{"formula": "Li2AuBr", "sg": "Fm-3m", "xc": "HSE06 hybrid DFT", "calculated bandgap [eV]": 0.64}
{"formula": "YPtAu2", "sg": "P4/mmm", "xc": "HSE06 hybrid DFT", "lowest Γ-point phonon frequency excluding acoustic modes (imaginary reported as negative) [cm⁻¹]": 59.42}
{"formula": "WMo2", "sg": "Cmme", "xc": "HSE06 hybrid DFT", "calculated bandgap [eV]": 0.00}
{"formula": "AuBO2", "sg": "I-42d", "xc": "rSCAN", "remark": "doubtful: it includes the strain energy of another functional's geometry", "E_form [eV atom⁻¹]": -1.21}
{"formula": "MgCdSSe", "sg": "P4/mmm", "xc": "MS-B86bl", "volume per atom [Å3/atom]": 20.9}
{"formula": "Ta2AgAl", "sg": "I4/mmm", "xc": "EAM (force field)", "remark": "doubtful: it relaxed to a cell whose proportions differ from the given one's by over 8%", "c11 [GPa]": 163.8, "c12 [GPa]": 223.4, "c13 [GPa]": 91.96, "c33 [GPa]": 176.2, "c44 [GPa]": 38.45}
{"formula": "KNaTeCl6", "sg": "P312", "xc": "DFT-LDA", "remark": "doubtful", "harmonic average of the effective mass of holes over crystal directions [m_0]": 3.412}
{"formula": "SrMg2H6", "sg": "P4/mmm", "case": "pressure: 16 GPa", "xc": "HSE06 hybrid DFT", "calculated bandgap [eV]": 3.62}
{"formula": "Hf2O", "sg": "Pnnm", "xc": "HSE06 hybrid DFT", "density of states N(E) averaged over approximately E_F ± 0.4 eV [states/eV per atom]": 0.234}
{"formula": "Sr3SbBr3", "sg": "Pm-3m", "xc": "HSE06 hybrid DFT", "remark": "without LO-TO splitting", "highest-frequency Γ mode without LO–TO splitting [cm⁻¹]": 159}
{"formula": "Ga4Al4TeSe7", "sg": "P3m1", "case": "uniaxially strained by +2% along [11-20]", "xc": "r2SCAN+D3(BJ)-ATM", "E(ε) − E(0) [meV/atom]": 2.743, "stress along the uniaxial loading direction (positive for tension) [GPa]": 1.692}
{"formula": "ScPb", "sg": "Cmcm", "xc": "DFT (PBEsol)", "remark": "without LO-TO splitting", "highest-frequency Γ mode without LO–TO splitting [cm⁻¹]": 205}
{"formula": "Mg2CoSn", "sg": "P6_3/mmc", "xc": "r2SCAN+rVV10", "E_form [eV atom⁻¹]": -0.04}
{"formula": "CdCo3Ge2", "sg": "P6/mmm", "xc": "r2SCAN meta-GGA", "volume per atom [Å3/atom]": 14.7}
{"formula": "SnHf2SiO8", "sg": "Cmmm", "xc": "r2SCAN meta-GGA", "volume per atom [Å3/atom]": 11.2}
{"formula": "phi-AgIn2", "sg": "I4/mcm", "xc": "mBEEF", "density of states N(E) averaged over approximately E_F ± 0.2 eV [states/eV per atom]": 0.383}
{"formula": "KRbMg3GeP4", "sg": "P2", "case": "uniaxially strained by +1.2% along [001]", "xc": "DFT-LDA", "E(ε) − E(0) [meV/atom]": 0.328, "stress along the uniaxial loading direction (positive for tension) [GPa]": 0.356}
{"formula": "RuGaGe", "sg": "F-43m", "xc": "r2SCAN+rVV10", "density of states N(E) averaged over approximately E_F ± 0.2 eV [states/eV per atom]": 0.529, "Fermi-surface average of v_F [10⁵ m/s]": 7.350, "direction-averaged Drude plasma frequency [eV]": 7.108, "orientationally averaged ρλ figure of merit [10⁻¹⁶ Ω m²]": 7.932}
{"formula": "Zn2HgSTe2", "sg": "Imm2", "xc": "DFT (PBEsol)", "remark": "doubtful: the gap is so narrow that the bands may be inverted", "harmonic average of the effective mass of holes over crystal directions [m_0]": 0.076}
{"formula": "Fe7Al2", "sg": "P-3m1", "case": "(0001)-plane biaxial strain: +2.4%", "xc": "HSE06 hybrid DFT", "calculated bandgap [eV]": 0.00}
{"formula": "CdLuNO", "sg": "Pmma", "xc": "r2SCAN-L", "conduction-band effective mass [m_0]": 0.24}
{"formula": "Ba2PI", "sg": "R-3m", "xc": "DFT (PBEsol)", "remark": "doubtful", "⟨ε_∞⟩": 6.144, "isotropically averaged refractive index n(λ → ∞)": 2.479}
{"formula": "Y3BiO4Se2", "sg": "Amm2", "xc": "MACE-MPA-0 (machine-learned potential)", "frequency of the highest optical mode at Γ in the computed cell [cm⁻¹]": 558.7, "formation energy referenced to the I4/mmm phases of Bi2O2Se and Y2O2Se [meV/atom]": 15.16}
{"formula": "TiSSe", "sg": "P63mc", "xc": "r2SCAN+D3(BJ)", "ρ_calc [g/cm^3]": 4.244, "average nearest-neighbour interatomic distance [Å]": 2.455, "cell length a [Å]": 3.464, "c-axis length [Å]": 11.96, "Ti-site bond length averaged over the 6 nearest neighbours [Å]": 2.481}
{"formula": "SrCaS2", "sg": "R-3m", "xc": "DFT (PBEsol)", "Debye temperature from elastic constants [K]": 386.0}
{"formula": "L12 TiPd3", "sg": "Pm-3m", "case": "-0.75% biaxial strain in the (111) plane", "xc": "MEAM (force field)", "remark": "without LO-TO splitting", "highest-frequency Γ mode without LO–TO splitting [cm⁻¹]": 267}
{"formula": "Rb4Li2BiSb", "sg": "Amm2", "case": "uniaxially strained by +3% along [001]", "xc": "PET-OMat-S (machine-learned potential)", "E(ε) − E(0) [meV/atom]": 1.337, "stress along the uniaxial loading direction (positive for tension) [GPa]": 0.348}
{"formula": "MgTa2O6", "sg": "C2/m", "xc": "HSE06 hybrid DFT", "remark": "doubtful", "harmonic average of the effective mass of holes over crystal directions [m_0]": 2.387}
{"formula": "NaAlPH", "sg": "P6_3mc", "case": "pressure: 2.5 GPa", "xc": "HSE06 hybrid DFT", "calculated E_g^dir [eV]": 3.864}
{"formula": "Y2Ir2In", "sg": "Immm", "case": "(100)-plane biaxial strain: +1.5%", "xc": "PET-OMAD-S (machine-learned potential)", "volume per atom [Å3/atom]": 21.3}
{"formula": "NaAuF6", "sg": "R-3", "xc": "SevenNet-0+D3(BJ) (machine-learned potential)", "remark": "without LO-TO splitting", "highest-frequency Γ mode without LO–TO splitting [cm⁻¹]": 566}
{"formula": "Ti3Nb3W2Al4", "sg": "I4/mmm", "xc": "HSE06 hybrid DFT", "isotropic aggregate V_P [km s⁻¹]": 5.577, "transverse sound velocity v_t of the polycrystalline aggregate [km s⁻¹]": 2.643, "Debye temperature from elastic constants [K]": 349.1}